{"compound": "InGaS3", "space_group": "Cmc21, #36", "method": "r2SCAN+D3(BJ)", "harmonic mean of the directional hole effective masses [m₀]": 0.805}
{"compound": "MgZnSeTe", "space_group": "R3m, #160", "method": "PBEsol", "harmonic mean of the directional hole effective masses [m₀]": 0.286, "G_Hill [GPa]": 17.35, "polycrystalline Young's modulus (Hill) [GPa]": 46.26, "second-order elastic constant C11 [GPa]": 70.69, "second-order elastic constant C12 [GPa]": 31.37}
{"compound": "Ge2SSe", "space_group": "Pmn21", "system": "-0.8% biaxial strain in the (010) plane", "method": "LDA", "remark": "doubtful: it relaxed to a cell whose proportions differ from the given one's by over 8%", "harmonic mean of the directional hole effective masses [m₀]": 0.209, "strain energy [meV per atom]": 1.266, "mean biaxial stress (tension positive) [GPa]": -1.039}
{"compound": "C18H4I4N4S4", "space_group": "P-1, #2", "system": "at 6 gigapascals", "method": "rVV10", "harmonic mean of the directional hole effective masses [m₀]": 1.226}
{"compound": "MgSb4O8", "space_group": "P-1", "method": "PBEsol", "harmonic mean of the directional hole effective masses [m₀]": 1.491, "median photon energy of the optical transitions [eV]": 5.059}
{"compound": "AgC4N3", "space_group": "Ima2, #46", "system": "at 4 gigapascals", "method": "r2SCAN+D3(BJ)", "remark": "doubtful", "harmonic mean of the directional hole effective masses [m₀]": 2.200}
{"compound": "C4H9PO4S", "space_group": "Pc, #7", "system": "uniaxial [001] strain of +1%", "method": "r2SCAN+rVV10", "harmonic mean of the directional hole effective masses [m₀]": 1.774}
{"compound": "LiSnNO", "space_group": "Pmmn, #59", "method": "r2SCAN", "remark": "doubtful", "harmonic mean of the directional hole effective masses [m₀]": 0.864}
{"compound": "Y4AlIn3O12", "space_group": "P-1, #2", "method": "r2SCAN", "remark": "doubtful", "harmonic mean of the directional hole effective masses [m₀]": 1.519}
{"compound": "C3S8", "space_group": "P-1, #2", "method": "r2SCAN+rVV10", "harmonic mean of the directional hole effective masses [m₀]": 1.363}
{"compound": "rhombohedral UCaO4", "method": "revTPSS", "harmonic mean of the directional hole effective masses [m₀]": 1.710}
{"compound": "LaClAt2", "space_group": "R3m, #160", "method": "rev-vdW-DF2", "harmonic mean of the directional hole effective masses [m₀]": 0.480}
{"compound": "M'-LuTaO4", "system": "(100) in-plane biaxial strain of +1%", "method": "r2SCAN", "harmonic mean of the directional hole effective masses [m₀]": 1.777, "strain energy [meV per atom]": 1.676, "mean biaxial stress (tension positive) [GPa]": 2.458}
{"compound": "NaBaTiBiO6", "space_group": "F-43m", "system": "-1% biaxial strain in the (001) plane", "method": "PBEsol", "remark": "doubtful", "harmonic mean of the directional hole effective masses [m₀]": 1.262}
{"compound": "C20H10N4S2", "space_group": "P-1, #2", "method": "r2SCAN+D3(BJ)", "harmonic mean of the directional hole effective masses [m₀]": 5.715}
{"compound": "PbTiO3", "space_group": "Amm2, #38", "method": "MGGAC", "harmonic mean of the directional hole effective masses [m₀]": 0.465}